First-principles data

| compound | space group | functional | result | observed |
|---|---|---|---|---|
| C15 ThMg2 | - | PBEsol with spin–orbit coupling | root-mean-square Fermi velocity 0.37 ×10⁶ m/s; ω_log 7.8 meV; α²F(ω)/ω-weighted RMS phonon energy 12 meV; product λ⟨ω²⟩ of electron-phonon coupling strength and mean-square phonon energy 64 meV²; energy below which phonons contribute 50% of the EPC constant λ 7.0 meV; phonon cutoff energy 43 meV | - |
| CaPb3 | Pm-3m | PBEsol with spin–orbit coupling | root-mean-square Fermi velocity 0.70 ×10⁶ m/s; ω_log 6.9 meV; α²F(ω)/ω-weighted RMS phonon energy 8.4 meV; product λ⟨ω²⟩ of electron-phonon coupling strength and mean-square phonon energy 29 meV²; energy below which phonons contribute 50% of the EPC constant λ 6.7 meV; phonon cutoff energy 19 meV | - |
| PrNi2B2C | I4/mmm | r2SCAN | root-mean-square Fermi velocity 0.52 ×10⁶ m/s; ω_log 25 meV; α²F(ω)/ω-weighted RMS phonon energy 41 meV; product λ⟨ω²⟩ of electron-phonon coupling strength and mean-square phonon energy 570 meV²; energy below which phonons contribute 50% of the EPC constant λ 22 meV; phonon cutoff energy 160 meV | - |
| Zr6PtSb2 | P-62m | PBEsol with spin–orbit coupling | root-mean-square Fermi velocity 0.34 ×10⁶ m/s; ω_log 14 meV; α²F(ω)/ω-weighted RMS phonon energy 17 meV; product λ⟨ω²⟩ of electron-phonon coupling strength and mean-square phonon energy 100 meV²; energy below which phonons contribute 50% of the EPC constant λ 16 meV; phonon cutoff energy 29 meV | - |
| SrHg2In2 | I4/mmm | r2SCAN | root-mean-square Fermi velocity 0.98 ×10⁶ m/s; ω_log 5.8 meV; α²F(ω)/ω-weighted RMS phonon energy 8.2 meV; product λ⟨ω²⟩ of electron-phonon coupling strength and mean-square phonon energy 41 meV²; energy below which phonons contribute 50% of the EPC constant λ 4.5 meV; phonon cutoff energy 18 meV | - |
| CoGa3 | P42/mnm | r2SCAN | root-mean-square Fermi velocity 0.44 ×10⁶ m/s; ω_log 11 meV; α²F(ω)/ω-weighted RMS phonon energy 14 meV; product λ⟨ω²⟩ of electron-phonon coupling strength and mean-square phonon energy 91 meV²; energy below which phonons contribute 50% of the EPC constant λ 10 meV; phonon cutoff energy 41 meV | - |
| MgZr4Rh | P4/mmm | r2SCAN | root-mean-square Fermi velocity 0.39 ×10⁶ m/s; ω_log 12 meV; α²F(ω)/ω-weighted RMS phonon energy 16 meV; product λ⟨ω²⟩ of electron-phonon coupling strength and mean-square phonon energy 120 meV²; energy below which phonons contribute 50% of the EPC constant λ 13 meV; phonon cutoff energy 31 meV | - |
| AuCu3-type YIn3 | - | r2SCAN | root-mean-square Fermi velocity 0.88 ×10⁶ m/s; ω_log 11 meV; α²F(ω)/ω-weighted RMS phonon energy 13 meV; product λ⟨ω²⟩ of electron-phonon coupling strength and mean-square phonon energy 89 meV²; energy below which phonons contribute 50% of the EPC constant λ 12 meV; phonon cutoff energy 21 meV | - |
| AuGa2 | Fm-3m | PBEsol with spin–orbit coupling | root-mean-square Fermi velocity 1.11 ×10⁶ m/s; ω_log 9.4 meV; α²F(ω)/ω-weighted RMS phonon energy 13 meV; product λ⟨ω²⟩ of electron-phonon coupling strength and mean-square phonon energy 90 meV²; energy below which phonons contribute 50% of the EPC constant λ 10 meV; phonon cutoff energy 23 meV | - |
| W | Pm-3n | r2SCAN | root-mean-square Fermi velocity 0.67 ×10⁶ m/s; N(EF) for both spins 0.27 per eV per atom; λe-ph 0.23; λtr 0.22; phonon energy at 50% of the integrated transport EPC strength λtr 18 meV; phonon energy at 50% accumulation of the 77 K electrical resistivity 18 meV | W (Im-3m): electron–phonon coupling constant 0.28 (by McMillan's formula) |
| Er3Ni6Ga2 | Im-3m | r2SCAN | root-mean-square Fermi velocity 0.22 ×10⁶ m/s; ω_log 15 meV; α²F(ω)/ω-weighted RMS phonon energy 16 meV; product λ⟨ω²⟩ of electron-phonon coupling strength and mean-square phonon energy 120 meV²; energy below which phonons contribute 50% of the EPC constant λ 15 meV; phonon cutoff energy 34 meV | - |
| BaPd2P4 | I4/mmm | r2SCAN | root-mean-square Fermi velocity 0.52 ×10⁶ m/s; ω_log 15 meV; α²F(ω)/ω-weighted RMS phonon energy 25 meV; product λ⟨ω²⟩ of electron-phonon coupling strength and mean-square phonon energy 240 meV²; energy below which phonons contribute 50% of the EPC constant λ 13 meV; phonon cutoff energy 59 meV | - |